compound, symmetry, method, magnetization M [μB per atom]
Sn2CoF11, Ibam, r2SCAN+U, 0.00
PtCrTiO6, P42nm, DFT-r2SCAN, 0.22
Rh5V4, I4/mmm, DFT-r2SCAN, 0.00
cubic Laves phase Pt2Pu, -, DFT-r2SCAN, 1.74
PdNi4Sc, F-43m, DFT-r2SCAN, 0.30
ordered V2In0.5Ga0.5N, P-6m2, DFT-r2SCAN, 0.00
C16H8Cl2CuN2O4, P21, r2SCAN+rVV10, 0.03
MoMnB3, Cmcm, DFT-r2SCAN, 0.41
CoSrBaF6, P-31c, r2SCAN+U, 0.33
Pb2VO9As2, P21/c, r2SCAN+U, 0.07
Ti6Pd5Zn, Cmmm, DFT-r2SCAN, 0.00
AgBIF4, C2/m, r2SCAN+rVV10, 0.00
Pt4Ce2Si2P, Cm, DFT-r2SCAN, 0.00
Mn3Ni, Fm-3m, DFT-r2SCAN, 1.17
NbCrFe, Imma, DFT-r2SCAN, 0.00
AgPt6Mn, P4/mmm, DFT-r2SCAN, 0.00
C10H17AuCuN6O, P-1, r2SCAN+rVV10, 0.00
RuRb4O4, C2/m, DFT-r2SCAN, 0.00
Pd8V, I4/mmm, DFT-r2SCAN, 0.00
Mg6MnRh5, Cmmm, DFT-r2SCAN, 0.00
Gd6OsO12, R-3, DFT-r2SCAN, 0.84
InPd2La5, I4/mcm, DFT-r2SCAN, 0.07
Rh4Fe3Ti, P4/mmm, DFT-r2SCAN, 1.65
UKCs2S4, P2/m, r2SCAN+rVV10, 0.00
CoCsBr3, C2/m, r2SCAN+U+rVV10, 0.00
Nb2ScYGe2, P4mm, DFT-r2SCAN, 0.23
RhBa6Sb2, P-62m, r2SCAN+rVV10, 0.00
UCs3Cl8, P63mc, r2SCAN+U, 0.08
Pt3FeCa2Ge4, P-4m2, DFT-r2SCAN, 0.00
NpBeCsTe3, P21/m, r2SCAN+rVV10, 0.00
V2RhAg2S6, P-1, DFT-r2SCAN, 0.00
ordered ScIn0.5Al0.5, P4/mmm, DFT-r2SCAN, 0.00